Computed values

wurtzite AlN, complex of lithium at the aluminum position and yttrium at the aluminum position (Li_Al–Y_Al), charge -1, spin 1/2, about Cs symmetry, nucleus: Y with 5 N at 2.15 to 2.70 Å, part of the defect, 2.16 Å from the atom with the most spin by HSE06 → net spin within the atom's Voronoi cell 0.021 electrons, s-projected spin magnetization within the atom's PAW sphere 0.001 electrons, p-orbital spin population in the atom's PAW sphere 0.024 electrons, atomic d spin population ρd (PAW sphere) 0.023 electrons, f-orbital spin population in the atom's PAW sphere 0.006 electrons
chlorinated m-HfO₂(1̄11) with 9.2 Cl/nm², ligand transfer Cl* + Al(CH3)3 → CH3* + AlCl(CH3)2, which hands CH3 to a top Hf atom (originally bonded to 4 O and 3 Cl), 1.31 nm² cell by RPBE//r²SCAN+rVV10 (remark: r2SCAN+rVV10 missed its lab check on barriers; a far lower form of the product probably exists; a lower path may exist; includes the strain of a crowded layer) → reverse activation barrier relative to the adsorbed products 1.09 eV
Al8SbAs7 [F-43m], interstitial Ag, an ordered alloy by r2SCAN → Bader charge of the Ag atom in charge state +1 -0.09 e
surface reaction HCO_ads → CH_ads + O_ads on Ti₅Si₃(0001), Si/Ti termination by harmonic transition-state theory on r²SCAN+rVV10//rev-vdW-DF2 (remark: the same calculation in rev-vdW-DF2 missed its lab check on barriers; run without spin, with rev-vdW-DF2's change with spin added; the program warned about an electronic state) → log10 kf(200 °C) in s⁻¹ 8.9, log10 kf(300 °C) in s⁻¹ 9.7, log10 kf(400 °C) in s⁻¹ 10.2
an antiparallel bilayer of PtS2 sliding from AbC AcB to AbC BaC stacking, under a vertical pressure of 1 GPa, sites lettered from the bottom, anions in capitals by rev-vdW-DF2 (remark: not checked against measurements) → critical shear stress for interlayer sliding 781 MPa
Ba/Mo-codoped ZrO₂ in the antipolar Pbca phase, 6.25 cation% Ba and 6.25 cation% Mo, stress-free, one quasi-random Zr28Ba2Mo2O64 cell by r²SCAN+rVV10 (remark: not checked against measurements) → pseudocubic short-axis length 5.085 Å, length of the middle pseudocubic axis 5.133 Å, max(apc, bpc, cpc) 5.280 Å
O-site Cl dopant in amorphous InGaZnO (In/Ga/Zn = 3/2/1), at an O site originally bonded to Ga at 1.88 Å, Ga at 1.89 Å, In at 2.25 Å, In at 2.29 Å by DD-PBE0 (remark: a learned potential made the glass; not checked against measurements; one site in one model; includes a lasting rearrangement of the glass) → reaction energy for filling the oxygen vacancy with ½Cl₂ (charge state 0 → +1, Fermi level at the CBM, negative if favorable) -1.34 eV, reaction energy for filling the oxygen vacancy with ½Cl₂ (charge state +2 → +1, Fermi level at the CBM, negative if favorable) -2.49 eV
diffusion of the pair of substitutional S and a vacancy on Al sites along the Σ5 (310)[001] symmetric tilt grain boundary in CsCl-type RuAl by r2SCAN (remark: not checked against measurements; the defect's lowest form includes an antisite, and might come apart; not relaxed in its magnetic state) → segregation energy relative to the same defect in bulk RuAl (negative = favourable) -2.14 eV
Ir [Fm3̄m], Mn-N pair (Mn on Ir's site and interstitial N), 108-site supercell, 3.22 Å apart, sharing 2 host neighbours, N beside 4 Ir by r2SCAN → change in relaxation volume upon pair formation 0.2 Å^3, maximum host-atom displacement 0.24 Å, q_Bader(Mn) 0.98 e, closest Mn-Ir contact 2.70 Å, offset Δr(Mn) from the lattice site 0.02 Å, q_Bader(N) -0.86 e
reaction Co(tmeda)Cl2* → Co(tmeda)Cl* + Cl* on Si-terminated CoSi2(111) precovered with 6.1 I per nm², 1.49 nm² cell, tmeda: tetramethylethylenediamine by RPBE//rev-vdW-DF2 (remark: an adsorbed state may be short-lived; the layer rearranges into a higher form than its reference, and a lower one may exist; the search may have missed a lower arrangement of the layer; no saddle, and the path may rise further; the reactant is unbound in this method, so this means little) → top of the proposed energy profile, referenced to the adsorbed reactant 2.19 eV
amorphous phase of InGaZnO₄ (270 K/ps quench), Ga atom (neighbours O at 1.88, 1.88, 1.92 and 2.05 Å; H at 1.68 Å; nearest metal Zn at 3.12 Å; 1.68 Å from the defect) at an O vacancy with one H 2.3 Å away (charge -1; as H on metal; the missing O was bonded to 2 In and 2 Zn; the metals nearest to the vacant site are Zn at 1.6 Å, In at 1.8 Å, Zn at 1.9 Å, In at 2.3 Å and Ga at 3.4 Å) by r2SCAN (remark: not checked against measurements; a learned potential made the glass; it may ionize in a larger cell; metals trap two of the electrons, and in HSE06 such forms are almost never as stable as charge +1; without the cell's charged background, about 0.2 eV higher per unit of positive charge; with the core hole its sign may differ) → Ga 1s binding energy shift in the initial-state approximation, relative to the Ga mean in the pristine film -0.07 eV, initial-state gallium 1s core-electron binding energy minus that of the same atom without the defect -0.34 eV
gas-phase reaction RhClI₂ + HI → RhI₃ + HCl by CCSD(T)//ωB97X-D3(BJ) (remark: the same calculation in ωB97M-V missed its lab check on transition metals' reaction enthalpies; a ground state's spin is unsure) → ΔH_rxn at 298 K -62.8 kJ mol⁻¹
O1 Zn1 [P6₃mc], wurtzite structure, under a constant hydrostatic tension of 2 GPa, in tension along [2-1-10], other stresses relaxed, stress and strain counted from the hydrostatic state by r2SCAN → min. Zn-O distance at max. stress (neighbors defined at zero strain) 2 Å, longest Zn-O distance at maximum stress among pairs that are neighbours in the undeformed lattice 2.06 Å
hydrogen-passivated Ge(100)-2×1 surface with one hydrogen atom on each dimer atom, etch step (*Ge)2GeH2 → the surface without it + GeH2(g) (GeH2 leaving; once the site has reacted with 1 H2), 1.28 nm² cell by HSE06-D3(BJ)//r²SCAN+rVV10 (remark: r2SCAN+rVV10 missed its lab check on barriers; a lower path may exist; no saddle was found) → Ea 4.15 eV
transition state for the gas-phase protolysis reaction ZrCl₂I₂ + HI → ZrClI₃ + HCl, singlet path by ωB97X-D3(BJ) → forming H–Cl bond length 1.60 Å, Mayer bond order (MBO) of the H–Cl bond being formed 0.39
loss of one H atom from adsorbed HCHO to the Mo(110) surface, leaving HCO* and H*, at a fluorine precoverage of 10.7 atoms per nm², 1.12 nm² cell by rev-vdW-DF2 (remark: not checked against measurements; the layer rearranges into a higher form than its reference, and a lower one may exist; the layer has a lower arrangement that the search missed) → reaction energy with each species adsorbed separately -0.48 eV
amorphous In-Ga-O with In:Ga = 1:5, Ga atom (bonded to 4 O; 2.69 Å from the defect) at an O vacancy with two H 4.2 and 7.2 Å away (charge +2; as one H on metal and a hydroxyl; the missing O was bonded to 3 Ga; the metals nearest to the vacant site are Ga at 1.9 Å, Ga at 2.2 Å, Ga at 2.3 Å, Ga at 3.0 Å and Ga at 3.0 Å) by LAK on r²SCAN geometries (remark: such values missed their lab check; a learned potential made the glass) → ⁷¹Ga quadrupolar coupling constant C_Q 11.0 MHz
Ti [P63/mmc], Ca migration by the vacancy mechanism, on Ti's site, paired with a vacancy of Ti by r2SCAN (remark: a structure wasn't relaxed in its final electronic state) → magnetic moment of Ca at the transition state 0.03 μB, defect relaxation volume in the saddle-point configuration 5.1 Å^3, nearest calcium-titanium distance at the transition state 2.90 Å
Na₂Si₂O₅ (amorphous), reaction Na-O + NH3 → Na-NH2 + H-O of one molecule with one Na-O bond, at one 2.27 Å bond picked for a low transition state, with the attacked Na bonded to 4 O, and the leaving O to 1 Si and 3 Na at angles of 88°, 120° and 139° to the bond, in the product by r²SCAN+rVV10 (remark: a learned potential made the glass; other bonds change too) → interatomic distance from the attacked Na center to the leaving-group O 4.00 Å, distance of the molecule's nitrogen atom from the attacked sodium atom 2.44 Å, N–H distance (N from the molecule, H the transferred atom) 3.05 Å, d(O_leaving–H_transferred) 0.97 Å
aqueous cleavage of the Si-H bond of Si-H on the dimer of a nine-atom cage cut from Si(100) and capped with H (a cluster model of silicon) by NH2O⁻, 3 further explicit waters, etchant at 1 mol/L, an alternative to the lowest path found, associative path by PBE0-D3(BJ)/SMD//B3LYP-D4 (remark: this method missed its lab check) → free energy of activation ΔG_act (25 °C, max. rise from reactants or any prior minimum) 74.1 kJ mol⁻¹
amorphous Ga-Zn-O with Ga:Zn = 1:2, Zn atom (with a share of the trapped electrons; neighbours O at 1.99, 2.03 and 2.10 Å; nearest metal Zn at 2.64 Å; 2.45 Å from the defect) at interstitial H (charge -1; as a hydroxyl; nearest metals Zn at 2.4 Å, Zn at 2.6 Å, Zn at 2.6 Å, Zn at 2.6 Å and Zn at 2.7 Å) by HSE06 on r²SCAN geometries (remark: such values missed their lab check; a learned potential made the glass; metals trap two of the electrons, and in HSE06 such forms are almost never as stable as charge +1; includes a lasting rearrangement of the glass) → nuclear quadrupole coupling constant C_Q of ⁶⁷Zn 17.4 MHz, asymmetry parameter of the nuclear quadrupole interaction 0.10
H at an N vacancy near the interface of hexagonal BN with monolayer MoS₂, 1.8 Å into the h-BN from interface 1 by HISS (remark: one site in one model; a metastable level in HSE06; includes a wider rearrangement of the stack; its depth differs with its charge; the same calculation in HSE06 missed its lab check) → thermodynamic charge transition level ε(+2/+1) relative to the valence band maximum of monolayer MoS₂ 1.49 eV, thermodynamic charge transition level ε(+1/0) relative to the valence band maximum of monolayer MoS₂ 0.71 eV
(111) face of bare aluminum, ordered monolayer of the alkyne C8H6 (R-C≡CH → RCC* + ½ H2, R = phenyl), 4.15 molecules per nm², 2 per cell by r²SCAN+rVV10 on rev-vdW-DF2 geometries (remark: this kind of calculation missed its lab check; such changes were mostly too negative; a thicker slab binds a little more weakly) → overlayer-induced change in work function ΔW -0.94 eV
β-Si3N4(0001) with 6.0 NH2 and 6.0 NH per nm², band of the Si-N stretch of NH2 bonded to Si (mixed with the motion of the slab's own bonds; rock of NH2 bonded to Si; 7 modes per cell) at the reacting site after the step N-MoF5* + N2H4 → N-MoF4(NHNH2)* + HF (earlier: MoF6 binds at N-H and loses F as HF; one surface proton had also moved), 1.5 nm² cell by rev-vdW-DF2 (remark: the product may have lower forms) → mean internuclear distance r of the bonds taking part in the stretch 1.725 Å